crystal & case & method & remark & result \\
\hline
Mo(321) surface with adsorbed Mo(cyclo[CCHCHCHCH])(CH2CHCH2)(CO)2 & - & rev-vdW-DF2 & this method missed its lab check & energy of formation from Mo(s), CH4(g), H2O(g) and H2(g) 6.67 eV \\
Cl_O in a-InGaZnO4 & O site originally coordinated by two Ga (1.89, 1.89 Å) and one In (2.20 Å), Fermi level at the CBM, referenced to ½Cl2 and ½O2 & HSE06 & a learned potential made the glass; not checked against measurements; one site in one model & ΔE_f (charge +1) 2.30 eV; ΔE_f (charge -1) 3.86 eV \\
CH3C(O)CHC(CH2)O on the Co/Si-terminated CoSi(100) surface at an initial Si adatom coverage of 15.4 nm⁻² & in-plane cell area 1.17 nm² & rev-vdW-DF2 & this method missed its lab check on clean surfaces; the surface itself rearranges; an adsorbed state may be short-lived & formation energy taking CH4(g), H2O(g) and H2(g) as reference states 3.92 eV; adsorption energy relative to that on the clean surface (positive = destabilized) -0.01 eV \\
CH3C(C)C(CH2)O adsorbed on the Ru(0001) surface & - & rev-vdW-DF2 & this method missed its lab check & formation energy taking CH4(g), H2O(g) and H2(g) as reference states 3.81 eV \\
O-site vacancy in amorphous quaternary In–Ga–Zn–O, In:Ga:Zn = 1:1:4 & site-averaged, Fermi level at the conduction band minimum (n-type limit), ½O2 reference & DD-PBE0 & a learned potential made the glass; not checked against measurements & ΔE_f (charge +2) 4.32 eV \\
SiHBr adsorbed on the TiSi2 (131) facet terminated by silicon and titanium (C54 structure, a axis shortest, c axis longest) & - & rev-vdW-DF2 & this method missed its lab check; some starts fell apart, so it may be short-lived & formation energy taking SiH4(g), HBr(g) and H2(g) as reference states -2.49 eV \\
Cl on O's site in amorphous In-Ga-Zn oxide (In:Ga:Zn = 2:2:1) & at an O site originally bonded to Ga at 1.86 Å, In at 2.09 Å, In at 2.23 Å, Fermi level at the conduction band minimum, against ½Cl2 and ½O2 & HSE06 & a learned potential made the glass; not checked against measurements; one site in one model; the ion has left its site, so it's more like an interstitial near a neutral vacancy & ΔE_f (charge -1) 2.09 eV \\
Al(CH3CH(CH2)CH3) adsorbed on Al/Ir-terminated IrAl(110) & - & rev-vdW-DF2 & this method missed its lab check & ΔE_f (vs. Al(s), CH4(g), H2(g)) 0.51 eV \\
H_i near the SiO2/Si-strained Si0.5Ge0.5(001) interface & 2.1 Å into the Si0.5Ge0.5 from interface 1, bonded to 2 Si at charge +1, bonded to 1 Si at charge -1, Fermi level at the VBM of Si0.5Ge0.5, against H2 molecules & r2SCAN & one site in one model; its depth differs with its charge; not checked against measurements & ΔE_f, charge state -1 1.30 eV \\
phosphorus on the indium site near the Al2O3/InP(001) interface (In-terminated InP) & 0.9 Å into the InP from interface 1, the upper cation-terminated (001) face of InP against Al2O3, at a site bonded to 3 O + 2 P, Fermi level at the VBM of InP, against black P and tetragonal In & HISS & one site in one model; a hybrid's energy for a metal is a doubtful reference; not checked against measurements & ΔE_f, charge state 0 3.03 eV; ΔE_f, charge state -1 4.21 eV \\
AlH(iPr-amd) adsorbed on Al/Co-terminated CoAl(110) & iPr-amd: N,N'-diisopropylacetamidinate & RPBE//rev-vdW-DF2 & the same calculation in rev-vdW-DF2 missed its lab check & energy of formation from Al(s), CH4(g), NH3(g) and H2(g) 5.94 eV \\
interstitial oxygen in amorphous indium gallium zinc oxide (In:Ga:Zn = 3:1:1) & at a site where it rests at charge 0 as a peroxide ion, with O bonded to In at 2.16 Å, In at 2.26 Å, In at 2.42 Å, and O bonded to In at 2.23 Å, In at 2.30 Å, In at 2.35 Å, Fermi level at the conduction band minimum, against ½O2 & HSE06 & a learned potential made the glass; not checked against measurements, and a related check on crystals missed; a single hole may be bound too weakly; one site in one model & ΔE_f (charge -1) 0.69 eV \\
SiHCl2 adsorbed on the Rh(211) surface & - & optB88-vdW//rev-vdW-DF2 & the same calculation in rev-vdW-DF2 missed its lab check; some starts fell apart, so it may be short-lived & formation energy taking HCl(g), SiH4(g) and H2(g) as reference states -3.62 eV \\
hydrogen interstitial close to the amorphous HfO2/amorphous InGaZnO4 interface & on the a-HfO2 side, 1.3 Å from interface 1, bonds: 1 O at charge +1, 2 Hf at charge -1, Fermi level at the valence band maximum of a-InGaZnO4, chemical potential from H2 molecules & HSE06 & one site in one model; includes a wider rearrangement of the stack; its depth differs with its charge; not checked against measurements & ΔE_f, charge state -1 4.20 eV \\
interstitial chlorine in amorphous indium gallium zinc oxide (In:Ga:Zn = 2:3:1) & where the charge -1 state is a chloride ion with Cl bound to one In at 2.56 Å and another at 2.74 Å, Fermi energy at the conduction band edge, relative to half a Cl2 molecule & HSE06 & a learned potential made the glass; not checked against measurements; one site in one model; includes a lasting rearrangement of the glass & ΔE_f (charge -1) -0.52 eV \\
adsorbed AlCp(N(CH3)2)2 on the Al–Sc-terminated (111) surface of Al3Sc & - & RPBE//rev-vdW-DF2 & the same calculation in rev-vdW-DF2 missed its lab check & ΔE_f (reference: Al(N(CH3)2)2Cp gas) -0.14 eV; energy of formation from Al(s), CH4(g), NH3(g) and H2(g) 10.82 eV \\
atomic Ta adsorbed on N-terminated ε-TaN(10-11) & - & rev-vdW-DF2 & this method missed its lab check & formation energy relative to Ta(s) 1.60 eV \\
one N atom replacing one O atom in amorphous In-Ga-Zn oxide (In:Ga:Zn atomic ratio 1:4:1) & site: O, original coordination: 3 Ga (1.83, 1.87, 1.97 Å), Fermi level: CBM, reference states: ½N2 and ½O2 & HSE06 & a learned potential made the glass; not checked against measurements, and a related check on crystals missed; one site in one model & ΔE_f (charge +1) 6.17 eV; ΔE_f (charge -1) 3.54 eV \\
Al(CH3)2 adsorbed on Al-terminated RuAl(100) precovered with 22.3 Ru per nm² & 1.07 nm² cell & RPBE//rev-vdW-DF2 & the same calculation in rev-vdW-DF2 missed its lab check on clean surfaces; the program warned about an electronic state; an adsorbed state may be short-lived; the layer is metastable & ΔE_f (vs. Al(s), CH4(g), H2(g)) -0.62 eV; adsorption energy relative to that on the clean surface (positive = destabilized) -2.08 eV \\
interstitial F in non-crystalline In-Ga oxide of metal ratio In:Ga = 2:1 & fluoride site at q = -1, F–In bond lengths 2.13, 2.25 and 2.45 Å, E_F at the CBM, referenced to ½F2 & HSE06 & a learned potential made the glass; not checked against measurements; one site in one model & ΔE_f (charge -1) -2.87 eV \\
interstitial oxygen in amorphous indium gallium zinc oxide (In:Ga:Zn = 4:2:3) & at a site where it rests at charge 0 as a peroxide ion, with O bonded to Ga at 1.89 Å, Zn at 2.09 Å, and O bonded to Ga at 2.05 Å, Zn at 2.25 Å, In at 2.40 Å, Fermi level at the conduction band minimum, against ½O2 & DD-PBE0 & a learned potential made the glass; not checked against measurements, and a related check on crystals missed; one site in one model & ΔE_f (charge 0) 0.84 eV; ΔE_f (charge -2) -1.02 eV \\
interstitial H near the SiO2/4H-SiC interfaces on both polar faces & 1.2 Å into the amorphous SiO2 from interface 1, the Si face, (0001), of 4H-SiC against SiO2, bonded to 1 C at charge +2, bonded to 1 Si at charge -1, Fermi level at the VBM of 4H-SiC, against H2 molecules & HISS & one site in one model; not checked against measurements & ΔE_f, charge state +1 -2.62 eV; ΔE_f, charge state 0 -0.69 eV \\
Mo((CH3)3CN)* on Si-terminated Mo5Si3(110) & - & rev-vdW-DF2 & this method missed its lab check & energy of formation from Mo(s), CH4(g), NH3(g) and H2(g) 2.66 eV \\
SiN* on Si-terminated CoSi2(111) & - & r²SCAN+rVV10//rev-vdW-DF2 & the same calculation in rev-vdW-DF2 missed its lab check & formation energy taking NH3(g), SiH4(g) and H2(g) as reference states 0.24 eV \\
interstitial O in non-crystalline Ga-Zn oxide of metal ratio Ga:Zn = 5:1 & at a site where it rests at charge 0 as a peroxide ion, with O bonded to Ga at 1.84 Å, and O bonded to Ga at 1.87 Å, Ga at 1.93 Å, Fermi level at the conduction band minimum, against ½O2 & HISS & a learned potential made the glass; not checked against measurements, and a related check on crystals missed; a single hole may be bound too weakly; one site in one model; a lower form of another sort isn't counted & ΔE_f (charge -1) -0.49 eV \\
interstitial H near the interface in model 2 of a-SiO2 on a-InGaZnO4 & on the a-SiO2 side, 0.4 Å from interface 2, bonds: 1 O at charge +1, 1 Zn at charge -1, Fermi level at the valence band maximum of a-InGaZnO4, chemical potential from H2 molecules & HSE06 & one site in one model; its depth differs with its charge; not checked against measurements & ΔE_f, charge state +1 -3.32 eV; ΔE_f, charge state -1 3.44 eV \\
O vacancy close to the interface between SiO2 and the underlying Si3N4 & in a-Si3N4 0.2 Å from interface 1, at a site bound to 2 Si, Fermi energy at the a-Si3N4 valence-band edge, against the isolated O2 molecule & r2SCAN & one site in one model; not checked against measurements & ΔE_f, charge state 0 5.33 eV \\
O_i in amorphous In2O3 & at a site where it rests at charge 0 as a peroxide ion, with O bonded to In at 2.13 Å, and O bonded to In at 2.11 Å, In at 2.17 Å, Fermi level at the conduction band minimum, against ½O2 & r2SCAN & a learned potential made the glass; not checked against measurements, and a related check on crystals missed; a single hole may be bound too weakly; one site in one model; includes a lasting rearrangement of the glass & ΔE_f (charge -1) 0.44 eV \\
WO(C2H5)F3 adsorbed on the W(110) surface & - & RPBE//rev-vdW-DF2 & the same calculation in rev-vdW-DF2 missed its lab check & energy of formation from W(s), CH4(g), HF(g), H2O(g) and H2(g) -1.03 eV \\
SiH adsorbed on the (110) facet of tetragonal-phase MoSi2 terminated by molybdenum and silicon & - & RPBE//rev-vdW-DF2 & the same calculation in rev-vdW-DF2 missed its lab check & ΔE_form (ref. SiH4(g) and H2(g)) -0.41 eV \\
SiBrCH3* on Si-terminated NbSi2(10-12) & - & optB88-vdW//rev-vdW-DF2 & the same calculation in rev-vdW-DF2 missed its lab check & E_f (vs. CH4(g), SiH4(g), HBr(g), H2(g)) -1.24 eV \\
TiI* on Si-terminated TiSi(210) (cell axes b < c < a) & - & r²SCAN+rVV10//rev-vdW-DF2 & the same calculation in rev-vdW-DF2 missed its lab check & ΔE_f (vs. Ti(s), HI(g), H2(g)) -1.77 eV \\